Ag9Cu [Pmmm, no. 47] was studied in r2SCAN+SOC, where its cell volume per atom equals 16.7 A^3/atom.
Within DFT-PBEsol, Sr4MgZn3Ge4 [Imm2] is found to have a bulk elastic modulus of 46 GPa.
Within DFT-PBEsol, Pt2AgIn4 [R-3m, no. 166] is found to have a formation energy per atom of -0.33 eV/atom.
Within r2SCAN+rVV10, La2GeI2 [R-3m, no. 166] (at 4 GPa) is found to have a calculated band gap Eg of 0.35 eV.
Within OFR2, NaPdAu3C6N6 [P312, no. 149] (at 4 GPa) (remark: doubtful: the average over energy may be far from the value at the Fermi level itself, and can even change the other way) is found to have a D(E) averaged from about 0.4 eV below to about 0.4 eV above EF of 0.333 states/eV per atom.
Within PET-OMat-S (machine-learned potential), MoMnAs [P-43m, no. 215] (uniaxially strained by +1.5% along [110]) is found to have an energy difference ΔE with respect to the unstrained lattice of 1.662 meV per atom and a longitudinal stress in uniaxial tension (+) or compression (−) of 2.288 GPa.
C10H8I2N2Pd [C2/c, no. 15] was studied in LDA+U, where its calculated direct band gap equals 1.496 eV.
BaPbSn2O6 [Amm2, no. 38] was studied in DFT (r2SCAN), where its maximum first-shell Ba–neighbour separation r_max equals 3.089 Å.